Relaxed structures from a DFT study of interstitial Zn at the Ga core of the Frank partial of vacancy type in GaAs (F-43m)

They can include metastable forms and reference structures, such as a clean host or a free molecule. Learned potentials proposed many of the starting structures, and made any amorphous part.

The defect in the dipole's cell (As308Ga308Zn), relaxed in r2SCAN:
617
Lattice="21.3215 -21.2769 -1.8854 20.0624 21.2769 1.9412 0 0 16.0337" pbc="T T T"
As 23.968 -11.871 0.049
Ga 26.287 -11.037 0.029
As 26.291 -8.58 0.033
Ga 28.541 -7.616 0.012
Ga 7.859 -6.634 0.039
As 28.522 -5.209 0.035
Ga 23.994 -4.535 0.046
As 7.909 -4.165 0.029
Ga 30.567 -3.877 0.048
Ga 10.272 -3.612 -0.034
Ga 3.35 -2.954 0.027
Ga 26.312 -1.241 -0.024
As 3.495 -0.469 0.04
As 37.72 -0.352 0.047
As 19.11 -18.338 0.087
Ga 21.495 -17.575 0.09
As 21.583 -15.112 0.07
Ga 23.94 -14.333 0.058
Ga 16.944 -14.095 0.072
As 16.997 -11.631 0.067
Ga 19.344 -10.945 0.062
Ga 12.425 -10.395 0.074
As 19.374 -8.496 0.061
As 12.44 -7.941 0.086
Ga 21.695 -7.751 0.052
As 33.088 -7.487 0.05
Ga 14.808 -7.385 0.056
Ga 35.279 -6.269 0.054
As 21.697 -5.308 0.055
As 14.839 -4.954 0.058
Ga 17.185 -4.325 0.064
As 35.289 -3.737 0.056
Ga 37.644 -2.848 0.056
As 24.053 -2.102 0.064
As 17.234 -1.907 0.084
Ga 19.545 -1.169 0.06
Ga 12.696 -0.591 0.091
Ga 14.953 2.117 0.213
As 12.598 1.739 0.869
Ga 9.472 7.564 1.784
As 7.358 6.184 1.937
As 14.095 7.647 1.927
As 9.532 10.021 1.874
Ga 11.693 11.307 1.922
Ga 27.458 -14.29 2.033
As 27.472 -11.789 2.039
Ga 29.688 -10.632 2.015
As 29.764 -8.171 2.03
Ga 25.147 -7.765 2.04
Ga 31.894 -6.796 2.04
As 25.145 -5.314 2.041
Ga 27.406 -4.39 2.032
As 31.896 -4.282 2.049
As 4.501 -3.832 2.03
Ga 6.889 -3.162 2.031
Ga 34.058 -2.934 2.048
As 27.702 -1.956 1.988
As 7.169 -0.649 2.021
As 34.072 -0.301 2.03
Ga 4.811 0.32 2.018
Ga 38.958 0.459 2.048
Ga 31.878 0.995 1.997
As 22.979 1.185 2.041
Ga 25.288 1.964 2.02
As 4.967 2.821 2.007
As 32.157 3.481 2.003
Ga 7.374 3.608 2.015
Ga 34.542 4.039 2.013
As 25.295 4.369 2.013
As 18.536 4.525 2.039
Ga 27.642 4.929 2.012
Ga 20.824 5.306 2.02
As 34.649 6.525 2.006
As 27.721 7.364 1.999
As 20.843 7.745 1.988
Ga 30.096 7.88 2.004
Ga 23.157 8.482 1.991
Ga 16.338 8.581 1.962
As 30.118 10.334 1.995
As 23.184 10.926 1.978
As 16.307 11.023 1.951
Ga 25.523 11.607 1.985
Ga 18.611 11.866 1.962
As 25.558 14.055 1.974
As 18.635 14.323 1.954
Ga 20.974 15.106 1.963
As 21.041 17.566 1.956
As 22.68 -18.404 2.099
Ga 17.94 -17.484 2.088
As 25.117 -15.145 2.065
As 18.061 -15.006 2.076
Ga 20.423 -14.273 2.074
As 20.477 -11.81 2.065
As 13.541 -11.331 2.066
Ga 22.813 -11.042 2.055
Ga 15.893 -10.713 2.07
As 22.837 -8.585 2.052
As 15.915 -8.263 2.071
As 8.952 -7.558 2.051
Ga 18.262 -7.621 2.065
Ga 11.302 -6.957 2.061
As 18.281 -5.186 2.069
As 11.317 -4.474 2.067
Ga 20.592 -4.452 2.059
Ga 13.725 -4.111 2.064
As 20.649 -2.015 2.062
As 13.697 -1.716 2.071
Ga 22.942 -1.242 2.053
Ga 16.073 -1.075 2.076
As 16.253 1.315 2.088
Ga 18.52 2.095 2.057
Ga 13.995 5.255 2.128
As 11.57 4.742 2.536
As 12.743 1.499 3.384
Ga 29.566 -1.701 3.735
As 10.848 6.88 3.662
Ga 26.325 -1.238 3.935
Ga 12.899 8.268 3.911
As 12.896 10.699 3.934
As 15.15 14.247 3.948
As 17.504 17.599 3.949
As 19.972 20.879 3.946
Ga 26.274 -11.039 4.043
As 26.28 -8.58 4.046
As 12.441 -7.932 4.041
Ga 28.517 -7.59 4.023
As 33.072 -7.465 4.049
As 28.502 -5.192 4.039
Ga 23.995 -4.54 4.04
Ga 30.552 -3.875 4.049
As 35.282 -3.734 4.05
Ga 3.351 -2.957 4.027
As 24.063 -2.107 4.041
As 3.501 -0.473 3.998
As 37.714 -0.35 4.048
Ga 1.164 0.4 3.993
As 30.535 0.498 4.005
Ga 35.368 0.523 4.023
As 26.382 1.144 4.026
Ga 21.852 2.024 4.044
Ga 15.041 2.107 4.026
As 8.552 2.615 4.044
As 35.62 3.054 4.021
Ga 3.748 3.654 3.993
As 28.731 4.11 4.033
As 21.91 4.457 4.033
Ga 31.116 4.483 4.016
Ga 24.218 5.195 4.036
Ga 17.433 5.345 4.044
As 31.205 6.942 4.007
Ga 33.569 7.486 4.013
As 24.268 7.625 3.996
As 17.439 7.778 3.986
Ga 26.607 8.277 3.983
Ga 19.735 8.586 3.995
As 26.637 10.712 3.983
As 19.747 11.035 3.973
Ga 29.009 11.261 3.995
Ga 15.132 11.767 3.954
Ga 22.073 11.798 3.98
As 22.117 14.255 3.97
Ga 24.47 14.971 3.98
Ga 17.467 15.129 3.957
Ga 19.872 18.401 3.956
As 19.108 -18.339 4.096
Ga 21.495 -17.579 4.103
As 21.58 -15.116 4.081
Ga 23.936 -14.339 4.072
Ga 16.943 -14.1 4.078
As 23.959 -11.875 4.061
As 16.997 -11.636 4.071
Ga 19.343 -10.947 4.07
Ga 12.43 -10.385 4.054
As 19.373 -8.498 4.067
Ga 21.696 -7.755 4.057
Ga 14.806 -7.366 4.081
Ga 7.852 -6.63 4.056
Ga 35.274 -6.264 4.059
As 21.697 -5.311 4.058
As 14.828 -4.93 4.092
Ga 17.178 -4.323 4.075
As 7.894 -4.158 4.061
Ga 37.64 -2.847 4.062
As 17.224 -1.905 4.065
Ga 19.53 -1.162 4.055
Ga 12.704 -0.785 4.133
Ga 8.243 0.114 4.146
As 19.553 1.267 4.088
As 15.173 4.499 4.087
Ga 10.262 -3.637 4.174
Ga 11.026 3.09 4.25
As 10.347 -1.219 4.814
Ga 28.599 1.813 4.777
Ga 9.558 7.324 5.787
As 9.598 9.874 5.835
As 7.346 6.148 5.9
As 13.998 7.512 5.939
Ga 11.684 11.308 5.929
Ga 27.492 -14.309 6.047
As 27.485 -11.802 6.036
Ga 29.714 -10.671 5.96
As 29.768 -8.19 6.006
Ga 31.881 -6.789 6.044
Ga 27.364 -4.436 6.033
As 4.465 -3.847 6.04
As 27.525 -2.008 5.963
Ga 22.94 -1.258 6.046
As 34.142 -0.327 6.04
Ga 4.663 0.342 6.028
Ga 31.962 0.892 6.005
As 22.933 1.169 6.043
Ga 25.216 1.905 6.028
As 4.95 2.824 5.997
As 32.157 3.428 6.006
Ga 7.374 3.601 6.016
Ga 34.532 4.03 6.024
As 25.338 4.336 6.018
Ga 27.668 5.053 6.018
Ga 20.808 5.293 6.041
As 34.647 6.518 6.019
As 27.707 7.453 6.005
As 20.856 7.736 5.996
Ga 30.099 7.895 6.002
Ga 16.25 8.512 5.98
Ga 23.167 8.482 6
As 30.125 10.346 5.999
As 23.186 10.924 5.987
As 16.284 10.976 5.962
Ga 25.529 11.587 5.993
Ga 18.591 11.843 5.974
As 25.557 14.041 5.987
As 18.627 14.306 5.963
Ga 20.968 15.097 5.97
As 21.041 17.56 5.961
As 22.69 -18.402 6.111
Ga 17.938 -17.483 6.096
As 25.135 -15.145 6.073
As 18.059 -15.003 6.085
Ga 20.419 -14.274 6.082
As 20.472 -11.812 6.075
As 13.532 -11.306 6.072
Ga 22.806 -11.045 6.066
Ga 15.894 -10.723 6.075
As 22.827 -8.591 6.063
As 15.918 -8.279 6.073
Ga 25.134 -7.777 6.052
As 8.967 -7.568 6.057
Ga 18.262 -7.624 6.072
Ga 11.352 -7.087 6.073
As 25.11 -5.334 6.05
As 18.281 -5.191 6.075
As 11.403 -4.659 6.081
Ga 20.593 -4.458 6.063
As 31.888 -4.25 6.059
Ga 13.738 -4.007 6.099
Ga 6.831 -3.163 6.062
Ga 34.079 -2.939 6.053
As 20.635 -2.024 6.059
As 13.848 -1.564 6.143
Ga 16.197 -1.033 6.091
As 6.92 -0.633 6.082
Ga 38.962 0.457 6.054
As 16.055 1.369 6.133
Ga 18.387 2.11 6.079
As 18.508 4.536 6.069
Ga 13.9 5.066 6.073
As 12.105 3.428 6.384
Zn 29.666 -1.655 6.98
As 10.376 -1.183 7.341
Ga 28.591 1.809 7.257
As 10.703 6.859 7.843
Ga 12.832 8.189 7.932
As 12.88 10.649 7.93
Ga 26.289 -11.032 8.045
Ga 28.544 -7.594 8.027
As 33.076 -7.477 8.039
As 28.507 -5.178 8.038
As 7.909 -4.166 8.046
Ga 10.273 -3.613 7.983
Ga 3.35 -2.953 8.045
As 24.056 -2.102 8.044
Ga 26.329 -1.269 8.018
Ga 8.329 0.21 7.962
Ga 1.16 0.402 8.032
As 30.547 0.509 8.012
As 26.383 1.121 8.012
As 8.583 2.822 8.044
As 35.621 3.055 8.031
Ga 3.767 3.655 8.003
As 28.735 4.107 8.003
As 21.924 4.449 8.037
Ga 31.117 4.504 7.99
Ga 24.229 5.187 8.009
As 31.205 6.957 8.002
Ga 33.568 7.506 8.016
As 24.269 7.619 8.008
As 17.447 7.778 7.981
Ga 26.608 8.272 8.026
Ga 19.741 8.584 7.99
As 26.635 10.706 8.007
As 19.748 11.032 7.979
Ga 29.005 11.254 8.004
Ga 15.111 11.753 7.956
Ga 22.071 11.793 7.988
As 15.142 14.241 7.951
As 22.108 14.248 7.978
Ga 24.456 14.96 7.985
Ga 17.462 15.128 7.962
As 17.502 17.601 7.955
Ga 19.876 18.405 7.963
As 19.995 20.883 7.953
As 19.107 -18.337 8.103
Ga 21.493 -17.574 8.107
As 21.583 -15.111 8.086
Ga 23.941 -14.332 8.074
Ga 16.956 -14.081 8.089
As 23.969 -11.869 8.065
As 17.003 -11.62 8.083
Ga 19.348 -10.939 8.079
Ga 12.426 -10.394 8.089
As 26.295 -8.572 8.05
As 19.375 -8.492 8.077
As 12.441 -7.941 8.103
Ga 21.696 -7.751 8.069
Ga 14.81 -7.384 8.073
Ga 7.86 -6.635 8.056
Ga 35.271 -6.267 8.066
As 21.695 -5.308 8.069
As 14.842 -4.953 8.076
Ga 23.99 -4.533 8.058
Ga 17.188 -4.325 8.083
Ga 30.546 -3.837 8.071
As 35.276 -3.736 8.066
Ga 37.636 -2.848 8.072
As 17.243 -1.907 8.107
Ga 19.558 -1.171 8.088
Ga 12.696 -0.592 8.111
As 3.494 -0.468 8.056
As 37.715 -0.351 8.06
Ga 35.37 0.522 8.061
As 19.567 1.259 8.052
Ga 21.866 2.014 8.055
As 15.113 4.516 8.117
Ga 17.387 5.348 8.078
Ga 14.955 2.114 8.233
Ga 10.729 4.353 8.16
As 12.599 1.739 8.886
Ga 30.147 -1.688 9.405
Ga 9.471 7.567 9.803
As 14.094 7.648 9.938
As 9.53 10.025 9.895
Ga 11.689 11.315 9.919
Ga 29.679 -10.627 10.034
Ga 27.367 -4.394 10.036
As 4.501 -3.832 10.046
Ga 6.889 -3.163 10.048
As 27.589 -1.983 9.993
As 7.168 -0.649 10.037
As 34.075 -0.303 10.049
Ga 4.81 0.321 10.035
Ga 31.945 1.096 10.022
Ga 25.308 1.942 10.034
As 4.966 2.822 10.025
Ga 7.373 3.609 10.033
As 32.183 3.562 10.01
Ga 34.567 4.073 10.029
As 25.306 4.352 10.031
Ga 27.65 4.924 10.029
Ga 20.827 5.303 10.039
As 7.357 6.185 9.954
As 34.664 6.55 10.023
As 27.724 7.359 10.014
As 20.845 7.743 10.006
Ga 30.099 7.875 10.015
Ga 23.159 8.479 10.008
Ga 16.337 8.582 9.978
As 30.12 10.331 10.009
As 23.185 10.923 9.995
As 16.306 11.024 9.966
Ga 25.524 11.606 10.001
Ga 18.611 11.866 9.979
As 25.558 14.054 9.991
As 18.634 14.323 9.97
Ga 20.974 15.106 9.98
As 21.041 17.566 9.973
As 22.679 -18.403 10.116
Ga 17.94 -17.481 10.105
As 25.116 -15.145 10.082
As 18.065 -15.002 10.093
Ga 20.425 -14.272 10.092
Ga 27.457 -14.289 10.051
As 20.478 -11.809 10.082
As 27.469 -11.787 10.057
As 13.546 -11.32 10.084
Ga 22.813 -11.043 10.072
Ga 15.899 -10.704 10.088
As 22.834 -8.588 10.07
As 15.92 -8.256 10.089
As 29.75 -8.166 10.054
Ga 25.141 -7.772 10.058
As 8.953 -7.56 10.068
Ga 18.267 -7.615 10.083
Ga 11.303 -6.957 10.077
Ga 31.903 -6.857 10.06
As 25.123 -5.327 10.06
As 18.29 -5.18 10.088
As 11.318 -4.474 10.084
Ga 20.603 -4.448 10.079
As 31.895 -4.373 10.072
Ga 13.727 -4.11 10.081
Ga 34.036 -2.962 10.065
As 20.688 -2.013 10.084
As 13.701 -1.716 10.09
Ga 22.999 -1.253 10.08
Ga 16.079 -1.075 10.097
Ga 38.954 0.46 10.064
As 22.994 1.177 10.059
As 16.256 1.315 10.108
Ga 18.523 2.094 10.077
As 18.538 4.524 10.058
Ga 13.994 5.256 10.142
As 11.569 4.742 10.551
As 12.743 1.499 11.401
As 10.848 6.88 11.678
Ga 30.202 -1.623 11.828
Ga 12.898 8.271 11.919
As 12.892 10.702 11.936
Ga 3.35 -2.957 12.042
Ga 26.448 -1.249 12.047
As 3.499 -0.473 12.014
Ga 1.162 0.4 12.009
Ga 35.364 0.527 12.048
Ga 15.04 2.11 12.042
As 35.619 3.065 12.041
Ga 3.747 3.655 12.01
As 21.916 4.453 12.049
Ga 31.131 4.51 12.046
As 31.211 6.963 12.028
Ga 33.578 7.5 12.031
As 24.272 7.62 12.011
As 17.438 7.779 12.001
Ga 26.61 8.276 11.997
Ga 19.734 8.587 12.011
As 26.639 10.711 11.998
As 19.746 11.035 11.989
Ga 29.011 11.258 12.011
Ga 15.128 11.768 11.967
Ga 22.073 11.798 11.996
As 15.146 14.247 11.959
As 22.116 14.255 11.986
Ga 24.469 14.971 11.996
Ga 17.463 15.13 11.971
As 17.5 17.6 11.964
Ga 19.869 18.402 11.972
As 19.969 20.88 11.962
As 19.109 -18.337 12.113
Ga 21.495 -17.577 12.12
As 21.582 -15.113 12.099
Ga 23.938 -14.335 12.09
Ga 16.955 -14.086 12.095
As 23.963 -11.869 12.079
As 17.006 -11.624 12.089
Ga 26.278 -11.028 12.063
Ga 19.351 -10.938 12.087
Ga 12.433 -10.381 12.073
As 26.289 -8.565 12.066
As 19.382 -8.489 12.085
As 12.444 -7.928 12.059
Ga 21.705 -7.745 12.077
Ga 28.519 -7.546 12.051
As 33.09 -7.507 12.067
Ga 14.809 -7.363 12.099
Ga 7.853 -6.631 12.072
Ga 35.274 -6.275 12.076
As 21.712 -5.3 12.079
As 28.472 -5.137 12.068
As 14.833 -4.927 12.109
Ga 24.011 -4.519 12.072
Ga 17.183 -4.321 12.093
As 7.894 -4.159 12.077
Ga 30.592 -3.962 12.132
As 35.278 -3.74 12.065
Ga 37.635 -2.846 12.077
As 24.142 -2.09 12.084
As 17.239 -1.903 12.082
Ga 19.552 -1.164 12.072
Ga 12.702 -0.785 12.149
As 37.711 -0.348 12.066
As 30.637 0.677 12.072
As 26.4 1.137 12.053
As 19.563 1.266 12.106
Ga 21.865 2.018 12.062
As 8.551 2.615 12.06
As 28.746 4.122 12.055
As 15.171 4.502 12.102
Ga 24.224 5.188 12.05
Ga 17.431 5.346 12.059
Ga 10.262 -3.637 12.19
Ga 8.242 0.114 12.162
Ga 11.026 3.09 12.266
As 10.346 -1.219 12.829
Ga 28.591 1.835 12.827
Ga 9.558 7.323 13.802
As 9.595 9.87 13.849
As 7.346 6.147 13.917
Ga 11.694 11.282 13.948
Ga 29.713 -10.67 13.973
As 29.77 -8.193 14.022
Ga 4.662 0.342 14.044
Ga 25.23 1.909 14.049
As 4.95 2.823 14.014
Ga 7.373 3.601 14.033
Ga 34.556 4.061 14.049
As 25.344 4.34 14.037
Ga 27.672 5.066 14.035
As 34.662 6.541 14.038
As 13.994 7.519 13.954
As 27.709 7.463 14.023
As 20.856 7.736 14.011
Ga 30.102 7.901 14.027
Ga 16.248 8.513 13.995
Ga 23.168 8.482 14.013
As 30.128 10.35 14.02
As 23.186 10.924 14.001
As 16.281 10.978 13.977
Ga 25.529 11.587 14.008
Ga 18.589 11.844 13.989
As 25.557 14.041 14.003
As 18.624 14.307 13.978
Ga 20.966 15.097 13.986
As 21.039 17.561 13.976
As 22.691 -18.402 14.128
Ga 17.941 -17.482 14.115
As 25.135 -15.145 14.091
As 18.061 -15.002 14.103
Ga 20.421 -14.27 14.1
Ga 27.492 -14.309 14.063
As 20.476 -11.808 14.092
As 27.486 -11.803 14.053
As 13.535 -11.303 14.091
Ga 22.81 -11.038 14.083
Ga 15.896 -10.72 14.093
As 22.836 -8.582 14.082
As 15.921 -8.277 14.091
Ga 25.143 -7.759 14.071
As 8.967 -7.566 14.074
Ga 18.265 -7.622 14.09
Ga 11.352 -7.085 14.091
Ga 31.914 -6.844 14.072
As 25.135 -5.312 14.078
As 18.286 -5.188 14.093
As 11.404 -4.658 14.098
Ga 20.598 -4.454 14.082
Ga 27.384 -4.371 14.104
As 31.935 -4.345 14.11
Ga 13.739 -4.006 14.115
As 4.464 -3.847 14.055
Ga 6.83 -3.163 14.078
Ga 34.079 -2.962 14.078
As 20.655 -2.021 14.082
As 27.666 -1.954 14.114
Ga 22.969 -1.261 14.068
Ga 16.196 -1.031 14.101
As 6.919 -0.633 14.098
As 34.139 -0.323 14.064
Ga 38.963 0.458 14.071
Ga 32.002 0.981 14.08
As 22.946 1.168 14.064
As 16.055 1.371 14.148
Ga 18.387 2.111 14.092
As 32.184 3.492 14.055
As 18.507 4.537 14.083
Ga 13.898 5.071 14.088
Ga 20.808 5.294 14.053
As 13.848 -1.563 14.156
As 12.106 3.43 14.399
Ga 28.606 1.827 15.297
As 10.376 -1.183 15.355
Ga 29.585 -1.702 15.783
As 10.704 6.856 15.859
Ga 8.329 0.21 15.978
Ga 1.161 0.402 16.049
As 30.546 0.504 16.012
As 35.626 3.054 16.049
Ga 3.768 3.655 16.019
As 28.736 4.126 16.023
Ga 31.121 4.514 16.036
Ga 24.225 5.195 16.021
As 31.207 6.965 16.033
Ga 33.571 7.51 16.037
As 24.267 7.625 16.023
As 17.446 7.78 15.996
Ga 12.834 8.186 15.956
Ga 26.606 8.277 16.044
Ga 19.74 8.584 16.005
As 12.88 10.645 15.959
As 26.635 10.71 16.025
As 19.746 11.032 15.995
Ga 29.005 11.257 16.023
Ga 15.111 11.75 15.975
Ga 22.071 11.793 16.003
As 15.144 14.238 15.97
As 22.107 14.248 15.994
Ga 24.456 14.96 16.001
Ga 17.462 15.128 15.979
As 17.502 17.601 15.97
Ga 19.876 18.405 15.979
As 19.995 20.883 15.97
Ga 35.375 0.519 16.071
As 26.39 1.144 16.051
As 19.564 1.262 16.065
Ga 21.862 2.019 16.065
As 8.583 2.822 16.06
As 15.11 4.52 16.132
As 21.921 4.453 16.051
Ga 17.386 5.349 16.093
Ga 10.729 4.351 16.177
